r2SCAN run on Y₆MgSi₂S₁₄ (space group No. 143) finished: formation energy = -1.9 eV/atom
r2SCAN run on V₅Se₄ (space group No. 12) finished: average phonon wavenumber = 189 1/cm, Debye temperature from the mean phonon frequency = 362 K, widest phononic band gap = 13 1/cm, E_ZPE = 35.1 meV/atom, gravimetric heat capacity at constant volume (298 K) = 0.365 kJ/(kg K)
r2SCAN run on La₂MgPdO₆ (space group No. 14), for T = 600 K finished: lattice thermal conductivity along the a axis = 2.6 W/(m·K), κ_L,b = 2.2 W/(m·K), κ_ph ∥ c = 2.6 W/(m·K)
r2SCAN run on MnInAlS₄ (space group No. 82) finished: centroid of the Mn-projected phonon DOS = 161 1/cm, centroid of the In-projected phonon DOS = 124 1/cm, centroid of the Al-projected phonon DOS = 326 1/cm, centroid of the S-projected phonon DOS = 250 1/cm